crystal & symmetry & case & theory & remark & result \\
\hline
cubic SrF$_{2}$(3 1 1) surface & - & 5.3 Å thick film & LDA & - & CBM depth below vacuum 1.6 eV \\
monoclinic manganese ruthenium phosphide (MnRuP$_{2}$) & P2$_{1}$/m, no. 11 & - & PBEsol & - & mean density of states in a window of roughly ±0.2 eV centred on E$_{F}$ 0.573 states/eV per atom \\
tetragonal intermetallic RuFe$_{2}$Ni & P4/mmm, no. 123 & - & PBE & without LO-TO splitting & ω$_{max}$(Γ) 236 1/cm \\
trigonal Si$_{3}$GeSn$_{2}$(11-20) surface & P3m1, no. 156 & d$_{slab}$ = 4.1 Å, hydrogen termination & PBE+D3 & - & CBM depth below vacuum 3.0 eV \\